Calculated properties

| crystal | space group | system | method | result |
|---|---|---|---|---|
| Na6Mg3As4S12 | F-43c | treated as non-magnetic | HSE | calculated bandgap 2.45 eV |
| perovskite MnVO3 | Pnma | (140) surface | r²SCAN | WF 4.65 eV |
| GeSi7C8 | P-4m2 | temperature: 300, carriers: electrons, doping: 19 | r²SCAN's bands with HSE06's correction to the gap (without spin-orbit coupling) | calculated Eg of the input bands 2.27 eV |
| LiAgS | R-3m | - | r²SCAN+D4 | elastic shear modulus 26 GPa; elastic modulus (E) 68 GPa |
| BiCoO(PO4) | P21/c | - | derived from displacements and Berry phases for the dielectric response (r²SCAN+U) | mean infrared-active phonon frequency 148 cm^-1 |
| Li2MgNb4Ru4Ge4 | P-42m | - | HSE | magnetization M 0.00 μB per atom |
| Rb4FeCrO8 | P21/m | - | r²SCAN, contact part | Fermi contact hyperfine field at Fe 7.0 T |
| Li13Ni6Ge5O21F3 | Cm | - | r²SCAN | magnetization M 0.00 μB per atom |